Simulation summary

Calculations on Cu₂RuHf₃ (P4/mmm) with PET-OMAD-S (machine-learned potential) yield a volume of 16.5 Å³/atom. With DFT-PBEsol, we obtain for InScY₂Na₄Se₈ (C2/m) a volume of 24.1 Å³/atom.